According to a mean-field microkinetic model on r2SCAN+rVV10//rev-vdW-DF2 (worse than guessing on published processes), thermally driven rhodium ALD on (211)-oriented Rh with (η5-C5H4Et)Rh(1,5-cod) in the first half-cycle and HCOOH in the second (doses: 10 Pa for 2 s then 100 Pa for 10 s, with 5 s purges, cod: 1,5-cyclooctadiene) (remark: this model missed its lab check; every site acts as a step edge in the model; the precursor already loosens a ligand as it lands; the model has no sink for the precursor's carbon, so any that stays limits growth; the slab's lower magnetic state isn't used; self-limited growth) has a net Rh growth per cycle (400 °C) of 1.1 atoms/nm². According to DD-PBE0 on HSE06 geometries, a substitutional Co dopant in Ge (at the measured lattice, charge -2, spin 3/2, about Td symmetry, nucleus: Co with 4 Ge at 2.35 to 2.36 Å, part of the defect and with the most spin) has a net spin on the atom (in its Voronoi cell) of 1.997 electrons.